First-principles data

dielectric-dependent range-separated hybrid r2SCAN run on freestanding 1T-HfSe2 monolayer with one Al adatom (remark: a shallow level, mostly set by the cell's size; depends on the cell's size; such values missed their lab check) finished: transition level above valence band (+1/0) = 1.47 eV, transition level below conduction band (+1/0) = 0.58 eV, transition level relative to the vacuum level (+1/0) = -5.02 eV
HISS run on diamond cubic Si [Fd-3m], interstitial Ta, net spin 3 μB at charge +2 and 2 μB at charge +1 (remark: the spin is unsure; this method missed its lab check) finished: transition level above valence band (+2/+1) = 0.49 eV, transition level below conduction band (+2/+1) = 0.93 eV; vs measured: Si (Fd-3m): defect level above the valence band = 0.19 eV (for Ta, double donor, probably interstitial), defect level above the valence band = 0.24 eV (for Ta, double donor, interstitial)
HISS run on monoclinic HfO2 [P21/c], N on O's site next to interstitial H, on the O site with 3 Hf neighbours at a mean 2.08 Å, net spin 0 μB at charge +2 and 1 μB at charge +1 (remark: one charge is never the lowest (negative U); this method missed its lab check) finished: transition level above valence band (+2/+1) = 2.53 eV, transition level below conduction band (+2/+1) = 4.04 eV
DD-r2SCAN run on wurtzite AlN [P6_3mc], Si_Al-V_Al complex, in its lowest form at each charge (remark: not checked against measurements) finished: transition level above valence band (-1/-2) = 3.06 eV, pressure coefficient of the transition level's height above the valence band (-1/-2) = 5 meV/GPa, pressure coefficient of the transition level's depth below the conduction band (-1/-2) = 39 meV/GPa
DD-PBE0 on r2SCAN geometries run on an extra Sr atom in amorphous Si3N4, mean over cells' lowest sites (remark: not checked against measurements; a learned potential made the glass; the guest binds to a flaw of the glass in some cells; a charge between them is left out, as it didn't stay on the guest) finished: transition level above valence band (+2/0) = 2.36 eV
dielectric-dependent range-separated hybrid r2SCAN run on Ti substituting for W in free-standing monolayer 2H-WSe2 (remark: such values missed their lab check) finished: transition level above valence band (+1/0) = 0.20 eV, transition level below conduction band (+1/0) = 2.38 eV, transition level relative to the vacuum level (+1/0) = -5.57 eV, transition level above valence band (0/-1) = 1.04 eV, transition level below conduction band (0/-1) = 1.54 eV, transition level relative to the vacuum level (0/-1) = -4.73 eV
r2SCAN+rVV10 + SOC run on intralayer interstitial Pd in free-standing monolayer MoS2 (2H phase) (remark: the same atoms are lower as another defect; such values missed their lab check) finished: transition level above valence band (+2/+1) = -0.37 eV, transition level below conduction band (+2/+1) = 2.10 eV, transition level relative to the vacuum level (+2/+1) = -6.49 eV, transition level above valence band (+1/0) = 0.58 eV, transition level below conduction band (+1/0) = 1.15 eV, transition level relative to the vacuum level (+1/0) = -5.54 eV
G0W0@r2SCAN + r2SCAN relaxation energies run on zinc-blende CdS [F-43m], C on S's site (remark: a charge may not be stable; not converged with the cell's size; not checked against measurements) finished: transition level above valence band (-1/-2) = 2.21 eV
r²SCAN run on α-quartz SiO2 [P3_221], Au_i, in its lowest form at each charge (remark: one charge would lose its carrier to a band; not checked against measurements) finished: transition level above valence band (+2/+1) = -0.04 eV, pressure coefficient of the transition level's height above the valence band (+2/+1) = 68 meV/GPa, pressure coefficient of the transition level's depth below the conduction band (+2/+1) = 25 meV/GPa
r2SCAN with HSE06 band edges + a hydrogenic model with r2SCAN's band mass run on anatase TiO2, H_i (remark: the host's gap is unsure) finished: transition level above valence band (+1/0) = 3.63 eV, transition level below conduction band (+1/0) = 0.00 eV
HSE06 run on quartz-type GeO2, As_Ge (remark: the host's gap may be too narrow; this method missed its lab check) finished: transition level above valence band (+1/-1) = 4.45 eV, transition level below conduction band (+1/-1) = 1.41 eV
HISS run on β-Ga2O3, N_O, on the O site with 4 Ga neighbours at a mean 2.01 Å, net spin 1 μB at charge 0 and 0 μB at charge -1, in a metastable form at charge 0 (remark: this method missed its lab check) finished: transition level above valence band (0/-1) = 2.42 eV, transition level below conduction band (0/-1) = 2.97 eV; vs measured: Ga2O3 (β, C2/m): defect level above the valence band = 0.165 eV (film, for N, acceptor)
HSE06 on r2SCAN geometries run on an extra Al atom in amorphous silicon oxycarbide with 9% C and no H, mean over cells' lowest sites (remark: not checked against measurements; the glass is a bond-switching model) finished: transition level above valence band (+3/+1) = 1.90 eV, transition level above valence band (+1/0) = 3.51 eV
DD-r2SCAN run on C [Fd-3m], Ru on C's site, net spin 1 μB at charge +1 and 0 μB at charge 0 finished: transition level above valence band (+1/0) = 0.23 eV, transition level below conduction band (+1/0) = 5.36 eV
r2SCAN+rVV10 + SOC run on Sb_Se defect in a free-standing InSe monolayer (remark: such values missed their lab check) finished: transition level above valence band (+1/0) = -0.08 eV, transition level below conduction band (+1/0) = 2.13 eV, transition level relative to the vacuum level (+1/0) = -6.32 eV, transition level above valence band (0/-1) = 0.87 eV, transition level below conduction band (0/-1) = 1.18 eV, transition level relative to the vacuum level (0/-1) = -5.37 eV
rev-vdW-DF2 run on an adatom of H on free-standing monolayer 1T-ZrSe2 (remark: a shallow level, mostly set by the cell's size; depends on the cell's size; such values missed their lab check) finished: transition level above valence band (+1/0) = 0.29 eV, transition level below conduction band (+1/0) = 0.17 eV, transition level relative to the vacuum level (+1/0) = -5.48 eV